HSE06 gives a neutral Ge vacancy in Hf3Co4Ge2Si2 (Immm) (33-atom cell) a density of states within about 0.4 eV of the Fermi level of 0.387 states/eV per atom.
PBEsol gives La₂Sc₂In₂O (I4/mmm) a density of states within about 0.4 eV of the Fermi level of 0.690 states/eV per atom.
r²SCAN gives Zn₇Al (C2/m) a density of states within about 0.4 eV of the Fermi level of 0.311 states/eV per atom.
LDA gives Zr5In3 (P63/mcm) a density of states within about 0.4 eV of the Fermi level of 1.062 states/eV per atom.
r2SCAN-L predicts that ScPtGe (Pnma) has a density of states within about 0.4 eV of the Fermi level of 0.404 states/eV per atom.
BEEF-vdW gives Zn substituting for Ge (7-fold site) in Y2PtAl6Ge4 (R-3m) (1 in 16) (remark: doubtful) a density of states within about 0.4 eV of the Fermi level of 0.235 states/eV per atom.
SCAN predicts that Pt₅Pd₃ (R3̄m) has a density of states within about 0.4 eV of the Fermi level of 1.520 states/eV per atom.
r²SCAN gives a neutral Pd monovacancy in CoPdO₃ (R3̄) (40-atom supercell) a density of states within about 0.4 eV of the Fermi level of 0.517 states/eV per atom.
HISS gives neutral interstitial H in ZrTa₂NbN₄ (P6̄m2) (32-atom supercell) a density of states within about 0.4 eV of the Fermi level of 0.169 states/eV per atom.
HSE06 gives EuRu₂P₂ (I4/mmm) a density of states within about 0.4 eV of the Fermi level of 0.277 states/eV per atom, a spin polarisation near the Fermi level of 18.41 % and a largest spin moment on one atom of 6.898 μB.
r²SCAN gives Co-site Mn in Ca₂CoC₂N₂ (C2/c) (sublattice concentration 1/4) a density of states within about 0.4 eV of the Fermi level of 0.158 states/eV per atom, a spin polarisation near the Fermi level of 47.52 %, a net spin moment of the cell of 1.997 μB and a largest spin moment on one atom of 0.522 μB.
HISS gives Ta₅Mo (P3̄m1) a density of states within about 0.4 eV of the Fermi level of 0.810 states/eV per atom.
AM05 predicts that Ag₂MnSnS₄ (I4̄2m) has a density of states within about 0.4 eV of the Fermi level of 0.143 states/eV per atom, a spin polarisation near the Fermi level of 45.64 % and a largest spin moment on one atom of 4.171 μB.
LDA gives Ta substituting for Y in Y3AlO (Pm-3m) (1 in 24) a density of states within about 0.4 eV of the Fermi level of 0.570 states/eV per atom.
r²SCAN gives neutral interstitial O in epsilon-Fe₃C (24-atom supercell) a density of states within about 0.4 eV of the Fermi level of 0.549 states/eV per atom, a spin polarisation near the Fermi level of -41.62 %, a net spin moment of the cell of 43.18 μB and a largest spin moment on one atom of 2.571 μB.
PBEsol gives MnP-type VS a density of states within about 0.4 eV of the Fermi level of 0.859 states/eV per atom.
PBEsol predicts that In₆Al₂N₅P₃ (Cm) has a density of states within about 0.4 eV of the Fermi level of 0.039 states/eV per atom.
HSE06 predicts that neutral antisite Ge on the Nb sublattice (6-fold site) in Nb₃Ge₂ (P4/mbm) (30-atom supercell) has a density of states within about 0.4 eV of the Fermi level of 0.392 states/eV per atom.
HSE06 predicts that a neutral Mg vacancy (8-fold site) in Mg6IrBi2 (P31m) (27-atom cell) has a density of states within about 0.4 eV of the Fermi level of 0.242 states/eV per atom.
SCAN predicts that neutral interstitial O in NaTlSbCl₆ (P312) (27-atom supercell) has a density of states within about 0.4 eV of the Fermi level of 0.125 states/eV per atom.
r²SCAN gives PtSeTe (P3m1) a density of states within about 0.4 eV of the Fermi level of 0.328 states/eV per atom.
PBEsol gives a neutral Ga monovacancy (site 3 of 3) in Ga₅N₂As₃ (C2) (30-atom supercell) a density of states within about 0.4 eV of the Fermi level of 0.222 states/eV per atom.
r2SCAN-L predicts that S-site Br in lautite (CuAsS) (Pnma) (sublattice concentration 1/8) has a density of states within about 0.4 eV of the Fermi level of 0.194 states/eV per atom.
BLYP predicts that a neutral Cu monovacancy in Ba₂CuAuO₄ (P4/mmm) (32-atom supercell) has a density of states within about 0.4 eV of the Fermi level of 0.833 states/eV per atom and a largest spin moment on one atom of 0.009 μB.